ωB97M-V//ωB97X-D3(BJ) run on gas-phase dissociation MgCp(OtBu)⁺ → MgCp + OtBu⁺ (rearranged) (remark: not checked against measurements) finished: dissociation energy at 0 K = 1.66 eV
binary-encounter-Bethe (BEB) theory on G0W0 levels//ωB97X-D3(BJ) run on gaseous PH2(iPr), name: isopropylphosphine (remark: not checked against measurements) finished: electron energy at the peak of the ionization cross section = 68 eV
rev-vdW-DF2 run on reaction Pt(PF₃)* → Pt* + PF₃* on Si-terminated PtSi(011) (axes b < a < c) precovered with 10.1 Si per nm², 1.58 nm² surface supercell (remark: this method missed its lab check on clean surfaces' barriers; the saddle has no imaginary mode on a rigid slab) finished: activation barrier from the adsorbed reactant = 1.39 eV
GGA-PBEsol run on α-cristobalite SiO2(101) with 4.9 single silanols per nm², band of the antisymmetric C-H stretch of CH3 bonded to In (4 modes per cell) at the reacting site after the step Hf-O-H* + InMe3 → Hf-O-InMe2* + CH4 (earlier: HfCl4 binds at O-H and loses Cl as HCl, then H2O replaces the grafted group's Cl with OH, releasing HCl (three times)), 1.6 nm² cell (remark: such values missed their lab check in r2SCAN+rVV10; noisy force constants; the product may have lower forms) finished: harmonic wavenumber (intensity-weighted mean) = 3070 cm-1
DD-PBE0 run on a-In-Ga-Sn-O (In:Ga:Sn = 4:1:1) containing an H_i defect, site mean (remark: a learned potential made the glass; leaves out levels buried in the valence band, so may be too shallow) finished: filled Kohn-Sham level of H relative to the conduction band minimum (charge -1) = -2.33 eV
GGA-PBEsol run on tungsten diffusion along the Σ9 (114)[11̄0] symmetric tilt grain boundary in bcc Mo (remark: the same calculation in r2SCAN missed its lab check) finished: segregation energy from its most stable site in bulk Mo (negative if bound) = 0.00 eV
ωB97X-D3(BJ) run on intermediate of the gas-phase protolysis TaI5 + HN(CH3)2 → Ta(N(CH3)2)I4 + HI, S = 0, reacting bonds present: only the original H-N and the newly formed Ta-N finished: entropy at 298 K and 1 bar relative to the separated reactants = -167.6 J/(mol K), total Hirshfeld charge on the first reactant's atoms = -0.14 e
LDA on r²SCAN+rVV10 geometries run on a shorted capacitor of polar (Pca21) Hf0.5Zr0.5O2 (001) between O-ended IrO2(100) electrodes, 8 cation planes thick, ordered alloy, rutile IrO2 strained to fit the film, abrupt single-domain model, polarization counted from cubic fluorite, with 1 O added for each outermost cation at its top interface, polarized toward the top interface (remark: not checked against measurements; the reference film became distorted at an interface; includes any change in the interface's reconstruction) finished: energy change from the stoichiometric interface (relative to O2 at 0 K, uncorrected) = -0.65 eV per O added
r²SCAN on HSE06 geometries run on aluminium nitride (AlN), manganese atom occupying an aluminum lattice site (Mn(Al)), charge -1, spin 5/2, about C3v symmetry, nucleus: N with 3 Al at 1.84 to 1.85 Å and 1 Mn at 2.06 Å, 2.06 Å from the atom with the most spin, mean of 3 alike (remark: in a test radical the isotropic part was over 25% off the all-electron value) finished: isotropic ¹⁴N hyperfine coupling a = 1.61 MHz, axial ¹⁴N hyperfine coupling b (A∥ = a + 2b) = 0.27 MHz
PBEsol on HSE06 geometries run on baddeleyite (zirconium(IV) oxide), indium atom occupying a zirconium lattice site (In(Zr)), charge +1, spin 1, about C1 symmetry, nucleus: Zr with 7 O at 2.08 to 2.21 Å, 3.75 Å from the atom with the most spin (remark: a lower, rearranged state exists) finished: quadrupole coupling eQVzz/h of ⁹¹Zr = -33.3 MHz, net spin on the atom (in its Voronoi cell) = -0.015 electrons
r²SCAN run on 2H-moly disulfide, titanium atom occupying a molybdenum lattice site (Ti(Mo)), total magnetization (μB): 1 for q = -1, 0 for q = -2 (remark: an unsure charge correction) finished: mass-weighted displacement ΔQ between the charge states (-1/-2) = 0.35 amu^½ Å, largest displacement of an atom between the charge states (-1/-2) = 0.02 Å
r²SCAN run on titanium disilicide (TiSi₂) in Cmcm, freestanding 1.07-nm-thick (001)-oriented thin film, 6 atomic layers thick, [11̄0] transport direction, T = 300 K (remark: not checked against measurements) finished: ballistic conductance per width (Fermi level shifted by -0.2 eV) = 5.57 G₀/nm, ballistic conductance per width (Fermi level shifted by -0.1 eV) = 4.78 G₀/nm, ballistic conductance per width (Fermi level shifted by +0.1 eV) = 3.32 G₀/nm, ballistic conductance per width (Fermi level shifted by +0.2 eV) = 3.05 G₀/nm
rev-vdW-DF2 run on cyclo[CH₂CH₂CH₂CHCH]* → cyclo[CH₂CH₂CHCHCH]* + H* on Pt(111) (remark: not checked against measurements) finished: reaction energy (each species adsorbed separately) = -0.18 eV
PBEsol ΔSCF on r²SCAN geometries run on TaN(001)/m-HfO₂(001)/TaN(001) stack, Hf atom (bonded to 5 O at 1.98 to 2.68 Å and 1 N at 2.10 Å; 2.6 Å from the defect's centre; 2.5 Å into the monoclinic HfO2(001) from the electrode's outer plane) at an O vacancy (1.9 Å into the monoclinic HfO2(001) from the electrode's outer plane) in a stack (remark: atoms' shifts narrowly missed their lab check; one small model of the interface; the stack has a lower, rebuilt form; atoms move off their sites; a final state screened by an electron from the metal, up to 1 eV under the poorly screened one; the oxide's binding energies are probably too high) finished: difference of the Hf 4f binding energy from that of gaseous HfF4 (the solid's counted from the Fermi level, and the gas's from the vacuum level) = -9.30 eV
PBEsol ΔSCF on r²SCAN+rVV10 geometries run on hydroxylated (1̄11) surface of monoclinic HfO₂ with 2.3 terminal and 2.3 bridging OH groups per nm², surface O atom (bonded to 2 Hf, and to C of the adsorbate; 0.8 Å below the adsorbate-free surface's top heavy atom) beside intact adsorbed HCHO, coverage = 0.76/nm2 (remark: its lab check passed, but had no case like this; a bond of the surface opens) finished: core-level O 1s binding energy (from the vacuum level of the adsorbate-free surface, calibrated to one measured line) = 536.62 eV, core-level O 1s binding-energy shift (relative to the substrate's own line) = 1.27 eV
HSE06-D3(BJ)//r²SCAN+rVV10 run on (0001) surface of β-Si₃N₄ covered with NH₂ (6.0 nm⁻²) and NH (6.0 nm⁻²), reaction Ta-N-H* + TiCl4 → Ta-N-TiCl3* + HCl (next cycle's ligand exchange; following N-H* + TaCl5 → N-TaCl4* + HCl and then N-TaCl4* + NH3 → N-TaCl3(NH2)* + HCl and then N-TaCl3(NH2)* + NH3 → N-TaCl2(NH2)2* + HCl and then N-TaCl2(NH2)2* + NH3 → N-TaCl(NH2)3* + HCl and then N-TaCl(NH2)3* + NH3 → N-Ta(NH2)4* + HCl; the grafted Ta is bonded to one NH of the surface), 1.50 nm² surface cell (remark: not checked against measurements) finished: reaction energy (from the separated reactants to the separated products) = -0.70 eV, reaction energy (from the separated reactants to the adsorbed products, before desorption) = -1.07 eV, desorption energy of the gaseous product = 0.38 eV
rev-vdW-DF2 run on bare (0001)-oriented cobalt surface, ordered monolayer of the sulfonic acid C10H5F17O3S (R-SO3H → RSO3* + ½ H2, R = 1H,1H,2H,2H-perfluorodecyl) (remark: this kind of calculation missed its lab check) finished: packing density with the lowest energy per molecule (out of 2.72, 3.17 and 3.81) = 2.72 molecules/nm²
r²SCAN+rVV10 run on brookite TiO2 with 2 Ca for Ti and 2 O vacancies in 8 formula units, relaxed to zero stress, lowest-energy configuration sampled, SG P1 (remark: not checked against measurements; the brookite cell is probably only metastable; the brookite cell is partly reconstructed; the brookite cell's phonons weren't tested) finished: shortest lattice constant = 5.181 Å, middle lattice constant = 5.624 Å, longest lattice constant = 9.634 Å, volume per formula unit = 34.60 Å³, largest displacement from an ideal site = 1.26 Å
r²SCAN run on amorphous Ga-Zn oxide (Ga:Zn = 1:5), O atom (bonded to 2 Ga and 2 Zn; 3.89 Å from the defect) at interstitial H (charge +1; as a hydroxyl; nearest metals Zn at 2.3 Å, Zn at 2.4 Å, Zn at 2.4 Å, Ga at 2.6 Å and Zn at 3.1 Å) (remark: not checked against measurements; a learned potential made the glass; includes a lasting rearrangement of the glass; without the cell's charged background, about 0.2 eV higher per unit of positive charge; with the core hole its sign may differ) finished: initial-state O 1s binding-energy shift (relative to its element's mean in the defect-free film) = 0.66 eV, initial-state O 1s binding-energy shift (relative to the same atom without the defect) = 0.08 eV
RPBE//rev-vdW-DF2 run on the reaction AlCl2* → AlCl* + Cl* on Al-terminated Ni2Al3(10-11) (remark: this method puts whole depositions too far uphill) finished: reaction energy (each species adsorbed separately) = -0.63 eV
harmonic transition-state theory on r²SCAN+rVV10//rev-vdW-DF2 run on the reaction Rh(cod)(Cp)* → Rh(Cp)* + cod* on Rh(211) precovered with 7.3 CO per nm², 1.78 nm² cell, cod: 1,5-cyclooctadiene (remark: the same calculation in rev-vdW-DF2 missed its lab check on clean surfaces' barriers; the barrier may be far too high, as the path may not begin at the reactant's lowest pose; DFT didn't follow the whole path; the slab's lower magnetic state isn't used; may be too fast, as any rise to the separated fragments isn't counted) finished: log10 of the reaction probability per collision from the gas (300 °C, if the layer doesn't block it) = 0.0
r²SCAN run on Zr substituting for Rh at the Σ3 (111)[1-10] symmetric tilt grain boundary in CsCl-type RhAl, one solute atom per 0.61 nm² (remark: not checked against measurements; the fracture surfaces are metastable) finished: Rice-Wang change in the work of separation per solute atom (negative if embrittling) (solute at its most stable site on either fracture surface) = -0.53 eV, change in the work of separation per area (solute at its most stable site on either fracture surface) = -0.14 J/m², free-surface segregation energy from a substitutional site in bulk RhAl (negative if bound) (solute at its most stable site on either fracture surface) = -2.98 eV
rev-vdW-DF2 run on reaction Al(CH₃CH(CH₂)CH₃)3* → Al(CH₃CH(CH₂)CH₃)2* + CH₃CH(CH₂)CH₃* on Al/Sc-terminated Al₃Sc(111) precovered with 3.4 N(CH₃)₂ per nm², 2.03 nm² surface supercell (remark: this method missed its lab check on clean surfaces' barriers; the layer rearranges into a higher form than its reference, and a lower one may exist; the barrier may be far too high, as the top wasn't joined to the reactant; getting through the layer probably has a higher barrier; no saddle, as the path falls straight to the products) finished: energy of the proposed path's top above the adsorbed reactant = 0.47 eV, energy of the proposed path's top relative to the gas-phase reactant = 0.01 eV
LAK on r²SCAN geometries run on amorphous oxide of In and Ga in the atomic ratio 1:5, O atom (bonded to 1 In and 2 Ga; 3.38 Å from the defect) at interstitial H (charge -1; as H on metal; nearest metals In at 1.8 Å, Ga at 2.5 Å, Ga at 2.7 Å, Ga at 2.9 Å and Ga at 3.0 Å) (remark: such values missed their lab check; a learned potential made the glass; usually not the lowest form at this charge) finished: quadrupole coupling C_Q of ¹⁷O = 4.84 MHz